DFT results

With rev-vdW-DF2, we obtain for SiH3CH3 adsorbed on Si-terminated NbSi2(10-12) with 13.7 × 10¹⁴ atoms/cm² of predeposited Si (1.53 nm² cell) (remark: this method missed its lab check on clean surfaces; the layer has a lower arrangement that the search missed; it binds differently on the clean surface) a change in adsorption energy relative to the clean surface (positive = weaker binding) of 0.48 eV.
Calculations on a Si atom (bonded to 2 H, and to 2 O and 2 Hf of the surface) of intact adsorbed SiH2 on amorphous HfO2 bearing 6.7 OH groups per square nanometer (coverage 0.84 per nm²) with HSE06 ΔSCF on r²SCAN+rVV10 geometries (remark: not checked against measurements; one small patch, and a learned potential made the glass; at best metastable, as a reacted form is lower; a bond of the surface opens) yield an EB(Si 2p3/2) − EB(Si 2p3/2 of Si bonded to 2 H in gas-phase SiH2) of -3.12 eV.
Calculations on an arsenic-site vacancy in AlAs (aluminum arsenide) (net spin 1 μB at charge 0 and 0 μB at charge -1) with DD-r²SCAN (remark: one charge is never the lowest (negative U); such values missed their lab check) yield a Franck–Condon energy EFC in final charge state 0, from the ground-state geometry of initial charge state -1 of 0.52 eV, a Huang–Rhys factor in charge state 0, starting from the geometry of charge state -1 of 32, an effective mode energy in charge state 0, one-dimensional 0/-1 configuration coordinate of 16 meV, a Franck–Condon energy EFC in final charge state -1, from the ground-state geometry of initial charge state 0 of 0.61 eV, a Huang–Rhys factor in charge state -1, starting from the geometry of charge state 0 of 28 and an effective mode energy in charge state -1, one-dimensional 0/-1 configuration coordinate of 21 meV.
Calculations on a substrate-free layer, 1.13 nm thick, parallel to the (112) plane of NbAs (niobium arsenide) (space group I4_1md) (10 atomic layers, unlike faces with the top one Nb-terminated, with 3.2 Cl atoms/nm² adsorbed in an ordered layer on the top face, in a competing spin state with moments of up to 0.48 μB that sum to 1.25 μB) with RPBE on rescaled r²SCAN geometries (remark: functionals differ widely on its moments) yield a relative energy per cell of 21 atoms (reference spin state: largest moment 0.46 μB, sum of moments 0.81 μB) of 0.005 eV.
Calculations on a C atom (bonded to O and Ru, and to 2 Co of the surface) of intact adsorbed tricarbonyl(1,3-cyclohexadiene)ruthenium on clean (0001) surface of cobalt (coverage 1.19 per nm²) with PBEsol ΔSCF on r²SCAN+rVV10 geometries (remark: not checked against measurements) yield a core-level C 1s binding-energy shift (relative to C bonded to O and Ru in gaseous Ru(chd)(CO)3, after adding the adsorbate-free surface's work function) of -2.33 eV.
Calculations on H at an interstitial site in amorphous In-Sc oxide (In:Sc = 5:1 at. ratio) (Fermi level at the conduction band minimum, against ½H2) with HSE (remark: a learned potential made the glass; not checked against measurements; some of its traps are shallow in r2SCAN, and may ionise in a larger cell) yield a standard deviation of the formation energy over sites, charge state -1 of 0.47 eV.
Calculations on Al(Me-amd) adsorbed on Cu(111) (Me-amd: N,N'-dimethylacetamidinate) with rev-vdW-DF2 yield a sum of net atomic Bader charges over the adsorbate of 0.98 e, a change in work function due to adsorption of one adsorbate per 0.9 nm² of -1.79 eV and a highest harmonic wavenumber of the adsorbate of 3050 cm-1.
With LAK on r²SCAN geometries, we obtain for a Zn atom (bonded to 4 O at 1.93 to 2.10 Å) in amorphous Ga-Zn oxide (Ga:Zn = 1:2) (defect-free, quenched sample 5) (remark: such values missed their lab check; a learned potential made the glass) a zinc-67 quadrupolar coupling C_Q of 36.0 MHz.
Calculations on a surface Ru atom (bonded to 4 H and 9 Ru; 0.1 Å above the adsorbate-free surface's top heavy atom) beside intact adsorbed CF on H_fcc/Ru(0001) at θ_H = 1 (coverage 0.99 per nm²) with r²SCAN+rVV10 (remark: at best metastable, as a reacted form is lower; a bond of the surface opens) yield a smallest bonded Ru–H distance of 1.59 Å, a d_max(Ru–H) of 1.82 Å, a shortest Ru–Ru bond length of 2.71 Å and a maximum bond distance r_max(Ru–Ru) of 2.75 Å.
With HSE, we obtain for the nitrogen-lithium pair (N_O–Li_i) in ZnO (zinc oxide) (charge +1, spin 1/2, about Cs symmetry, nucleus: O with 1 Li at 1.92 Å and 4 Zn at 2.02 to 2.08 Å, 3.03 Å from the atom with the most spin, mean of 2 alike) a p contribution to the site's PAW-sphere spin magnetisation of 0.018 electrons.
Calculations on an In atom (bonded to 6 O at 2.09 to 2.35 Å) in non-crystalline In–Ga–Zn oxide with [In]:[Ga]:[Zn] = 3:1:1 (defect-free, quenched sample 7) with LAK on r²SCAN geometries (remark: such values missed their lab check, which had only other elements; a learned potential made the glass; the sign means little, as η is near 1) yield a QCC C_Q for In-115 of 122 MHz.
Calculations on a Ga atom (bonded to 4 O; 3.52 Å from the defect) at an O vacancy (charge +2; the missing O was bonded to 3 Ga and 1 Zn; nearest metals Zn at 2.3 Å, Ga at 2.4 Å, Ga at 2.5 Å, Ga at 2.6 Å and Ga at 3.2 Å) in Ga-Zn-O in the amorphous phase (Ga:Zn at. ratio 5:1) with r²SCAN (remark: such values missed their lab check; a learned potential made the glass; includes a lasting rearrangement of the glass) yield a ⁷¹Ga C_Q of -14.9 MHz and an asymmetry parameter η of the electric field gradient tensor of 0.64.
Calculations on Hf(HCl)CpNCl2 adsorbed on Hf/N-terminated HfN(100) with optB88-vdW//rev-vdW-DF2 (remark: the same calculation in rev-vdW-DF2 missed its lab check; an adsorbate's ring lies on the surface, and has nearly left its metal; some starts fell apart, so it may be short-lived) yield an E_f [Hf(s)/CH4(g)/HCl(g)/NH3(g)/H2(g) references] of -2.56 eV.
Calculations on rhodium replacing silicon in 3C-silicon carbide (space group F-43m) (net spin 1 μB at charge 0 and 2 μB at charge -1) with HSE (remark: such energies were too low in their lab check) yield a vertical photoionisation energy for electron release from charge state -1 of 0.34 eV and a photon energy of vertical emission on hole capture at charge -1, if radiative of 1.88 eV.
Calculations on the loss of one H atom from adsorbed NH3 to the Mo(321) surface, leaving NH2* and H*, at an iodine precoverage of 6.3 atoms per nm² (1.11 nm² cell) with rev-vdW-DF2 (remark: not checked against measurements) yield a ΔEr (each adsorbed species calculated separately) of -0.70 eV.
With r²SCAN, we obtain for the bound He–vacancy pair, with the vacancy on the Si site, in RhSi (rhodium silicide) (space group Pnma) (He next to 4 Rh) (remark: not checked against measurements) an Eb of interstitial He to the vacancy (no ZPE, Eb > 0 for attraction) of 2.48 eV and an E_bind(He_i–vacancy) incl. ZPE (attraction positive) of 2.54 eV.